DFT results

Task: estimate the PBEsol result for the Ag_Ti defect in Ruddlesden–Popper Sr3Ti2O7 (I4/mmm, tetragonal) (with 10% silver).
Answer: a-axis lattice constant 3.905 Å, c 20.18 Å, average of the 6 shortest interatomic distances from the doping site 2.026 Å and relative change in volume per atom 0.797 %

Q: What does HSE06 give for AlGaP2Te4Se4 (P1)?
A: The electron effective mass is 0.60 m_0.

Q: What does r2SCAN give for a two-dimensional (2D) nanosheet of SnPO3F (tin(II) monofluorophosphate) (P21/c, monoclinic) (number of layers: 1)?
A: The ionisation energy is 6.92 eV.

Q: What does PBEsol give for ScGaAl8N10 (Cm) (remark: doubtful: it relaxed to a cell whose proportions differ from the given one's by over 8%)?
A: The m_h* (harmonic average over directions) is 2.695 m_0 and the GaAl4N5–ScAl4N5 mixing energy (Imm2 endmembers as reference) is 3.946 meV per atom.

Task: estimate the MACE-MPA-0 (machine-learned potential) result for Sn5Si6Ge (P1).
Answer: heat of formation 0.24 eV per atom

Task: estimate the LDA result for the (010) surface of Pb4SSe3 (C2/m) (8.6 Å film).
Answer: electron affinity 3.92 eV

Task: estimate the r2SCAN+SOC result for the (100) surface of HfTi2Al2 (P4/mbm) (11.1 Å film).
Answer: WF 3.92 eV

Task: estimate the HSE06 result for the neutral Sn_Rh defect (site 2 of 3) in Sr2Rh4Sn3Bi (P-4m2, tetragonal) (30-atom supercell, referenced to the pure elements) (remark: doubtful: it includes the strain energy of another functional's geometry).
Answer: energy of formation 1.71 eV

Q: What does HSE06 give for the (010) surface of BaMgSi (Pnma) (9.5 Å film)?
A: The calculated VBM–CBM gap is 0.53 eV.

Task: estimate the AM05 result for the La_Ba defect (10-fold site) in Ba2V3O9 (P21, monoclinic) (1/4 substitution) (remark: doubtful: it includes the strain energy of another functional's geometry).
Answer: substitution energy E_sub -1.13 eV

Q: What does DD-r2SCANH give for the Ti_Y defect in YLuO3 (R-3, rhombohedral) (1/6 substitution) (remark: doubtful)?
A: The calculated largest energy gap near the Fermi level is 4.081 eV.

Task: estimate the MGGAC result for a sheet of WSTe (R3m) (2 layers) (remark: doubtful).
Answer: electron affinity 3.16 eV

Q: What does CAM-B3LYP give for NaLiMgCoF6 (R3)?
A: The calculated VBM–CBM gap is 8.73 eV.

Q: What does r2SCAN give for the (0 1 0) facet of TiAl5 (C2/m, monoclinic) (slab thickness = 17.1 Å)?
A: The surface energy per unit area is 0.90 J/m².

Q: What does r2SCAN give for the (11-20) facet of YVN2 (P63/mmc, hexagonal) (slab thickness = 7.7 Å) (remark: doubtful)?
A: The surface energy per unit area is 1.91 J/m².

Task: estimate the HSE06 result for the neutral Cu_Si defect in Han purple (BaCuSi2O6) (I4/mmm, tetragonal) (cell size N_atoms = 40) (remark: doubtful).
Answer: calculated largest energy gap near the Fermi level 1.495 eV

Q: What does r2SCAN give for the (0 0 1) facet of Hf2C (Fd-3m, cubic) (slab thickness = 13.8 Å)?
A: The mean nearest-neighbour (NN) spacing is 2.240 Å, the z_max − z_min of the slab's atomic positions is 11.67 Å and the shortest interatomic distance is 2.214 Å.

Q: What does PBEsol give for the Co_Sn defect in Ti2Sn (P63/mmc, hexagonal) (1/12 substitution) (remark: doubtful)?
A: The substitution energy E_sub is 0.72 eV.

Task: estimate the PET-OMat-S (machine-learned potential) result for the (1 0 0) facet of CaRhBi2 (P4/nmm, tetragonal) (slab thickness = 9.0 Å).
Answer: surface energy per unit area 0.46 J/m²

Q: What does BEEF-vdW give for the (0 1 0) facet of Pd8Zn3P2 (Cmmm, orthorhombic) (slab thickness = 12.7 Å) (remark: doubtful: it includes the strain energy of another functional's geometry)?
A: The surface energy per unit area is 1.24 J/m².

Task: estimate the PBEsol+DMFT result for the Fe_Co defect in Co4B6O13 (I-43m, cubic) (1/8 substitution) (remark: not the ground state).
Answer: largest screened d-shell local moment in the paramagnetic phase 3.841 μ_B and largest instantaneous d-shell moment m_inst 3.861 μ_B

Q: What does LDA give for the (001) surface of Ti2ZnO (Cmcm) (8.2 Å film)?
A: The density of electronic states g(E) within roughly 0.2 eV on either side of the Fermi level is 0.719 states/eV per atom.

Q: What does PBEsol give for a slab model of the (110) surface of MgScZr2 (roughly 9 Å in thickness, outermost Mg sites occupied by Cd)?
A: The WF is 3.57 eV.

Q: What does r2SCAN give for a neutral As vacancy in Fr2AsOF5 (I4mm) (36-atom cell)?
A: The net magnetic moment of the simulation cell (spin only) is 1 μ_B and the maximum site-projected spin moment is 0.241 μ_B.